| Crystal | Space group | Case | Method | Result |
|---|---|---|---|---|
| Cs2B6H6 | Fm-3m | - | DFT-HSE06 | theoretical band-gap energy 5.2 eV |
| Ti2NbN4 | P-3m1 | (0001) surface | DFT-r2SCAN | r2SCAN energy change on adsorption of H$_{2}$O without dissociation -0.22 eV |
| AcNbO$_{4}$ | I4$_{1}$/a | - | DFT-HSE06 | theoretical E$_{g}$ (direct) 6.06 eV |
| K$_{3}$ScF$_{6}$ | Ia-3 | - | DFT-r2SCAN | volumetric mass density 2.48 g/cm^3; E$_{compound}$ − E$_{competing}$ phases 41 meV per atom; cohesive energy of the solid 4.71 eV atom⁻¹ |
| Ag$_{2}$MgGeSe$_{4}$ | I-4 | - | r2SCAN+rVV10 | volumetric mass density 5.13 g/cm^3; E$_{compound}$ − E$_{competing}$ phases 29 meV per atom; cohesive energy of the solid 3.40 eV atom⁻¹ |
| CoNi$_{2}$ | P6$_{3}$/mmc | - | DFT-r2SCAN | theoretical band-gap energy 0.0 eV |
| Sr$_{10}$Ni$_{5}$O$_{19}$ | C2/m | - | DFT-r2SCAN | cell volume per atom 13 Å3/atom |
| CoPt2Zn | I4/mmm | - | DFT-r2SCAN | E$_{f}$ -0.4 eV atom⁻¹ |
| Cs2TeO4 | Pnma | - | DFT-HSE06 | theoretical band-gap energy 4.9 eV |
| Mn2Co3Ga | P-3m1 | - | DFT-r2SCAN | net spin moment 0.7 μB per atom |
| Sc$_{3}$HfAs$_{4}$ | Pm-3m | - | DFT-r2SCAN | bulk modulus K 104 GPa |
| ZnBeS$_{2}$ | I-42d | - | an optimally tuned hybrid (PBE-based, with a spin-orbit correction) | theoretical direct–fundamental bandgap difference (optimally tuned hybrid functional) 0.00 eV |